Computed values

V in Im-3m, tensile axis ∥ [111], all other σ_ij = 0
functional: r²SCAN
Young's modulus (at small strain): 39 GPa